First-principles data

r²SCAN+rVV10 run on antiparallel bilayer of H-WTe2 on PtS2 midway between AbC AcA and AbC BaB stacking, atomic planes listed from the bottom, A/B/C for anions, layers strained to share one in-plane unit cell (remark: not checked against measurements) finished: energy relative to AbC AcA stacking = 30.76 meV per unit cell, interlayer spacing between the facing atomic planes = 3.362 Å, electrostatic potential step (vacuum above minus below) = 277.9 mV